Compound & Symmetry & Case & Theory & Remark & Result \\
\hline
Nb$_2$Au(100) & P4/nmm, tetragonal & slab thickness = 10.1 Å & r2SCAN+rVV10 & - & mean density of states in a window of roughly ±0.2 eV centred on E$_F$ 0.884 states/eV per atom \\
SrSbO3 & C2/m & - & HSE06 & - & average electron effective mass 0.34 m0 \\
Cr$_2$Mn$_3$Al(110) & P4/mmm, tetragonal & slab thickness = 7.9 Å & PBEsol & doubtful & surface energy per unit area 3.0 J m-2 \\
SrY$_2$F$_8$(001) & C2, monoclinic & slab thickness = 15.4 Å & TM & doubtful: it includes the strain energy of another functional's geometry & surface energy per unit area 0.8 J m-2 \\
TiPtS$_2$Se$_2$ & Pm, monoclinic & $\mathrm{V_{S}}$[0] center (next to 1 Pt and 2 Ti), 24-atom supercell & HSE06 & doubtful: the cells may differ in a second way, such as a distortion that only some of them made, so their differences needn't come from the stated change & theoretical maximum gap around the Fermi energy 0.880 eV; theoretical gap between the highest occupied and lowest unoccupied levels 0.880 eV \\
Ti$_2$VSe$_6$ & C2/m, monoclinic & two-dimensional (2D) nanosheet, 2 monolayers & optB88-vdW & - & mean density of states in a window of roughly ±0.2 eV centred on E$_F$ 0.502 states/eV per atom; spin polarization P close to the Fermi level 73.01 %; maximum local spin moment 1.210 μB \\
CuAl$_2$Se$_3$I(010) & Cm, monoclinic & slab thickness = 3.9 Å & HSE06 & - & theoretical minimum direct energy gap 3.169 eV \\
Pt$_2$Ni$_8$Ga(110) & C2/m, monoclinic & slab thickness = 6.9 Å & MACE-MPA-0 (machine-learned potential) & - & surface energy per unit area 2.3 J m-2 \\
LiIn$_5$S$_4$Se$_4$ & P$\bar{4}$2m, tetragonal & - & r2SCAN & doubtful & direction-averaged hole mass m$_h$ (harmonic mean) 0.540 m0 \\
AuSnSb$_2$ & I$\bar{4}$2d, tetragonal & - & PET-MAD-S 1.6 (machine-learned potential) & without LO-TO splitting & highest optical phonon frequency at Γ 173 1/cm \\
Cu3Au-type VIr$_3$ & - & $\mathrm{Ag_{V}}$ center, 1/8 substitution & rev-vdW-DF2 & doubtful: it includes the strain energy of another functional's geometry & substitution energy 3.4 eV \\
Ba3Fe2SnO9 & P-3m1 & - & r2SCAN & - & cell volume per atom 13 Å³/atom \\
Pd$_6$Al$_5$ & Immm, orthorhombic & - & r2SCAN+rVV10+SOC & doubtful: it includes the strain energy of another functional's geometry & heat of formation -0.8 eV/atom \\
Zn$_{15}$In & P$\bar{6}$m2, hexagonal & $\mathrm{Au_{Zn}}$ center (site 3 of 5), 1/45 substitution & MACE-MPA-0 (machine-learned potential) & - & substitution energy -0.5 eV \\
D019 WIr3 & P63/mmc & Ta substituting for W, 25% Ta & r2SCAN & - & a-axis lattice constant 5.527 Å; c-axis length 4.418 Å; doped-site bond distance d$_{avg}$, averaged over the 12 nearest neighbours 2.755 Å; relative variation of the volume per atom 0.574 % \\
iron disilicide (FeSi$_2$) & P4/mmm, tetragonal & $\mathrm{Ta_{Fe}}$ center, 1/8 substitution & HSE06 & - & substitution energy 1.7 eV \\
Pd2Te3 & R-3 & neutral N interstitial, 40-atom cell, Pd-rich & r2SCAN+SOC & doubtful: it includes the strain energy of another functional's geometry & formation enthalpy 2.8 eV \\
CaCoAsO$_4$F & C2/c, monoclinic & - & PBEsol & doubtful & theoretical maximum gap around the Fermi energy 0.566 eV \\
ordered Hf$_{0.75}$Ti$_{0.25}$As(11$\bar{2}$0) & P3m1, trigonal & slab thickness = 9.3 Å & SOGGA & doubtful: it includes the strain energy of another functional's geometry & surface energy per unit area 1.8 J m-2 \\
Ru$_3$PtPd$_2$Si$_3$ & Pm, monoclinic & $\mathrm{V_{Ru}}$[0] center (next to 3 Pd, 2 Pt, 3 Ru and 5 Si), vs. pure elements, 36 atoms/cell & PET-OMAD-S (machine-learned potential) & - & formation enthalpy 0.6 eV \\
Nb4W3 & Cm & (010) surface, 4.8 Å film & HSE06 & - & work function φ 3.6 eV \\
Ca$_3$Ni$_4$Cu$_4$ & I$\bar{4}$2m, tetragonal & $\mathrm{Fe_{Cu}}$ center, 1/12 substitution & OFR2 & doubtful: it includes the strain energy of another functional's geometry & substitution energy 0.2 eV \\
BeZn3Te2S2 & Cmm2 & - & PET-MAD-S 1.6 (machine-learned potential) & - & B$_0$ 62 GPa \\
Sc2Al3N5 & Imm2 & P substituting for N (next to 4 Al), 1 in 25 & r2SCAN & - & theoretical maximum gap around the Fermi energy 2.371 eV; theoretical gap between the highest occupied and lowest unoccupied levels 2.371 eV \\
Al3B5N5P3 & Cm & sheet, 1 layer & mTASK & - & average electron effective mass 0.54 m0 \\
HfTa2Nb2C5 & C2/m & N substituting for C (next to 1 Hf, 2 Nb and 3 Ta), 1 in 15 & r2SCAN & - & mean density of states in a window of roughly ±0.4 eV centred on E$_F$ 0.294 states/eV per atom \\
Sn$_2$Pb$_2$HgSe$_5$ & Cm, monoclinic & - & MS-B86bl & doubtful: the gap is so narrow that the bands may be crossed or inverted & theoretical energy band gap 0.1 eV \\
ilmenite-type ZnSiO3 & R-3 & Na substituting for Zn, 1 in 8 & PBEsol & - & total spin moment m$_s$ of the cell 1 μB; maximum local spin moment 0.055 μB \\
IrIn8O8 & I4/mmm & Cd substituting for In (site 2 of 2), 1 in 16 & r2SCAN & - & substitution energy 1.6 eV \\
MgZrSb(001) & I4/mmm, tetragonal & slab thickness = 7.4 Å & HSE06 & doubtful: it includes the strain energy of another functional's geometry & surface energy per unit area 0.6 J m-2 \\
V$_3$Mo(010) & Cmcm, orthorhombic & slab thickness = 4.2 Å & HSE06 & - & work function φ 4.5 eV \\
Pt$_2$CuZn & P4/mmm, tetragonal & $\mathrm{Pd_{Cu}}$ center, 1/8 substitution & HSE06 & - & mean density of states in a window of roughly ±0.4 eV centred on E$_F$ 0.341 states/eV per atom \\